Computed values

At the DFT (r2SCAN) level, monoclinic MoReS₄ (space group Pm) shows a near-Fermi-level density of states (DOS, window half-width ≈ 0.2 eV) of 0.495 states/eV per atom.
At the DFT-LDA level, orthorhombic PtSi (space group Pnma) (at 3 GPa) shows a near-Fermi-level density of states (DOS, window half-width ≈ 0.2 eV) of 0.225 states/eV per atom.